| Compound | Space group | Case | experiment | Functional | Remark | Result |
|---|---|---|---|---|---|---|
| chalcopyrite zinc germanium diarsenide | I$\bar{4}$2d | substitutional nickel impurity at the zinc site ($\mathrm{Ni_{Zn}}$), doped with 6.25% nickel | - | r2SCAN | doubtful: the moment doesn't fit the electron count, so bands are partly filled on this k-mesh | total spin magnetic moment of the cell 1.418 μB; largest atomic spin magnetic moment 0.803 μB |
| strontium zincate (SrZnO$_2$) | Pnma | (100) slab, thickness t = 8.7 Å | - | LDA | doubtful: the cells may differ in a second way, such as a distortion that only some of them made, so their differences needn't come from the stated change | EA 3.55 eV |
| Zr$_3$PtNiAuZn$_3$ | P3 | neutral gold on the zirconium site ($\mathrm{Au_{Zr}}$), 27-atom simulation cell | - | MS0 | - | mean density of states in a window of roughly ±0.4 eV centred on E$_F$ 0.564 states/eV per atom |
| Ta$_2$Nb | I4/mmm | (100) slab, thickness t = 8.2 Å | - | HSE06 | doubtful: it includes the strain energy of another functional's geometry | surface formation energy 2.52 J/m2 |
| Cs4HF3 | Pm-3m | neutral H vacancy, 32-atom cell | - | SCAN+rVV10 | - | total spin magnetic moment of the cell 1 μB; largest atomic spin magnetic moment 0.024 μB |
| Li3NbO4 | I4/mmm | (100) surface, 6.1 Å film | - | r2SCAN+D3(BJ) | - | EA 4.27 eV |
| InGeI$_3$ | Cmcm | - | - | PBEsol | - | V/N 34.4 Å3/atom |
| CaIrAl$_4$Si$_2$ | P4/mmm | neutral iridium on the aluminum site ($\mathrm{Ir_{Al}}$), 32-atom simulation cell | - | r2SCAN | - | average outward displacement of the defect's nearest neighbors -0.052 angstrom; largest displacement magnitude among host-lattice atoms 0.100 angstrom |
| RbK3Cu2As2 | Pm, #6 | neutral v_Rb center, 32-atom cell | - | r2SCAN | doubtful: the moment doesn't fit the electron count, so bands are partly filled on this k-mesh | total spin magnetic moment of the cell 0.534 μB; largest atomic spin magnetic moment 0.056 μB |
| ZrNbAlC | P$\bar{6}$m2 | - | - | SOGGA | doubtful: it includes the strain energy of another functional's geometry | formation energy -0.64 eV/atom |
| Hf$_8$FeCoZn$_2$ | I4/mmm | - | - | LDA | - | net magnetization 0.06 μB/atom |
| Fe$_5$Co$_7$Pt$_2$ | C2/m | neutral missing platinum atom ($\mathrm{v_{Pt}}$), 28 atoms per supercell, pure elements as reference | - | PBEsol | doubtful: it relaxed to a cell whose proportions differ from the given one's by over 8% | energy of formation 1.62 eV |
| Si | Ia-3 | Rh substituting for Si, 1 in 64 | undoped Si (BC8, Ia-3): band gap = 0.03 eV (direct) | HSE06 | - | theoretical largest spacing between adjacent energy levels near the Fermi level 0.312 eV; theoretical energy gap between occupied and unoccupied states 0.000 eV |
| RbMgSbBr6 | P312 | (11-20) surface, 14.1 Å film | - | HSE06 | - | theoretical band gap 3.73 eV |
| Co$_2$AlSi$_2$ | P$\bar{3}$m1 | substitutional gold impurity at the aluminum site ($\mathrm{Au_{Al}}$), 1 out of 6 | - | r2SCAN | - | substitution energy 2.46 eV |
| VAl4O7 | Cmcm | Ti substituting for V, 1 in 4 | - | r2SCAN | - | total spin magnetic moment of the cell 11 μB; largest atomic spin magnetic moment 2.411 μB |
| alpha-stannous sulfide | Pnma | substitutional iridium impurity at the tin site ($\mathrm{Ir_{Sn}}$), 1 out of 16 | - | r2SCAN | - | total spin magnetic moment of the cell 1 μB; largest atomic spin magnetic moment 0.463 μB |
| tetragonal SrNbO$_3$ | - | (100) slab, thickness t = 8.5 Å | - | PBEsol | - | surface formation energy 1.39 J/m2 |
| α-PbO2-type SnO2 | Pbcn | (110) surface, 11.0 Å film | SnO2 (P42/mnm): electron affinity = 4.8 eV | BEEF-vdW | - | EA 6.14 eV |
| Cu$_2$NiGeO$_5$ | C2/m | - | - | PET-OMat-S (machine-learned potential) | - | V/N 12.1 Å3/atom |
| CaTaGe | P4/nmm | (101) slab, thickness t = 3.6 Å | - | LDA | - | electron work function 2.79 eV |
| Y$_3$Zn$_4$Ga$_4$ | C2/m | - | - | r2SCAN+D3(BJ) | - | mean density of states in a window of roughly ±0.4 eV centred on E$_F$ 0.237 states/eV per atom |
| Ni$_9$Pb$_2$Ge | P$\bar{3}$m1 | - | - | r2SCAN+rVV10 | doubtful: it includes the strain energy of another functional's geometry | mixing enthalpy with respect to Pm$\bar{3}$m Ni$_3$Ge and Pm$\bar{3}$m Ni$_3$Pb 26.81 meV/atom |
| NiAlP | F$\bar{4}$3m | (110) slab, thickness t = 7.7 Å | - | PBEsol | - | electron work function 4.51 eV |
| Nb$_5$Pd$_2$ | I4/mmm | neutral palladium on the niobium site ($\mathrm{Pd_{Nb}}$) (next to 9 Nb and 5 Pd), 35-atom simulation cell | - | HSEsol | - | mean density of states in a window of roughly ±0.4 eV centred on E$_F$ 0.734 states/eV per atom |
| La$_2$PtPd$_2$ | Immm | (001) slab, thickness t = 8.0 Å | - | rev-vdW-DF2 | - | electron work function 2.57 eV |
| Zr$_2$NbCN$_2$ | P$\bar{3}$m1 | (11$\bar{2}$0) slab, thickness t = 9.6 Å | - | r2SCAN | - | ⟨d$_{NN}$⟩ 2.161 angstrom; vertical distance between the film's topmost and bottommost nuclei 8.177 angstrom; minimum nearest-neighbour distance 2.050 angstrom |
| HfWSi$_2$C$_4$ | P3m1 | - | - | r2SCAN | - | mean density of states in a window of roughly ±0.2 eV centred on E$_F$ 0.300 states/eV per atom |
| dizirconium carbide (Zr$_2$C) | - | (001)-oriented film, ~9 Å thick | - | PBEsol | - | mean density of states in a window of roughly ±0.2 eV centred on E$_F$ 0.632 states/eV per atom |
| TaWN | P4/nmm | (100) surface, 7.7 Å film | - | r2SCAN | - | ⟨d$_{NN}$⟩ 2.112 angstrom; vertical distance between the film's topmost and bottommost nuclei 6.139 angstrom; minimum nearest-neighbour distance 1.982 angstrom |
| Sr$_2$AuAl | R3m | (11$\bar{2}$0) slab, thickness t = 6.7 Å | - | r2SCAN | - | electron work function 2.96 eV |
| Ba$_2$MgH$_6$ | Fm$\bar{3}$m | - | - | PBEsol | - | V/N 14.0 Å3/atom |